## SnO₂(110) (rutile), hydroxylated, with 4.7 terminal OH/nm² and 4.7 bridging OH/nm², Si atom (in Cl5Si2; bonded to 3 Cl and Si) of the adsorbed product of the step O-H* + Si2Cl6 → O-Si(SiCl3)Cl2* + HCl (SiCl3 = trichlorosilyl), adsorbed at a surface density of 0.78 × 10¹⁴ per cm²
r2SCAN+rVV10 results
remark: the product may have lower forms
smallest bonded Si–Cl distance: 2.03 Å
Si-Cl bond length (max): 2.05 Å
r(Si-Si): 2.33 Å
z coordinate relative to the highest non-hydrogen atom of the slab without adsorbate: 3.0 Å